Computed values

At the r2SCAN+rVV10 level, a neutral Ca vacancy defect (VCa) in ordered CaMg$_{0.5}$Zn$_{0.5}$Bi$_{2}$ (I-4m2, #119) (Ca-rich) shows a formation enthalpy of 2.73 eV. At the r2SCAN+rVV10 level, the (103) surface of Ba2Sc2Bi2S (I4/mmm) (ending in half a plane of ScS over Bi) shows a half the trace of the surface stress tensor (tensile positive) of 0.3 N/m. According to DD-RSH-CAM, interstitial H in chalcopyrite CuGaTe2 (I-42d) has an E(+/−) - E$_{VBM}$ of 0.67 eV and an E$_{CBM}$ - E(+/−) of 1.06 eV. According to r2SCAN with HSE06 band edges, Ca vacancy in Ca4AsPO (I4mm) (site 4b at 0 0.5 0.17, in the growth that favours it most) (remark: further charges may be stable) has an E$_{form}$ (E$_{F}$ at midgap) of 0.82 eV. At the r2SCAN+rVV10 with HSE06 band edges level, O-site N (NO) in WO$_{2}$Cl$_{2}$ (tungsten dioxydichloride) (Pmc2$_{1}$, #26) (site 2a at 0 0.49 0.48, in equilibrium with the phases into which the crystal would decompose) (remark: further charges may be stable) shows an E$_{form}$ (E$_{F}$ at midgap) of 2.98 eV. At the r2SCAN level, Lu and W on each other's sites in Lu$_{2}$WO$_{6}$ (P2/c, #13) (charge: 0) shows an antisite pair formation energy (nearby sites) of 2.58 eV. At the r2SCAN+rVV10 level, the (11-1) surface of C22H24CuN4O4 (P-1) (ending in O (out of CONH) over half a plane of C2O2H4, 2 C, CH3, CNH (out of CONH) and CH) shows a Cu magnetic moment (topmost sites, within atomic spheres) of 0.50 μB. According to r2SCAN with HSE06 band edges, interstitial H (H$_{\mathrm{i}}$) in SrO$_{2}$ (strontium dioxide) (Pnma, #62) (in equilibrium with the phases into which the crystal would decompose) (remark: further charges may be stable) has an E$_{form}$ (E$_{F}$ at midgap) of -0.02 eV.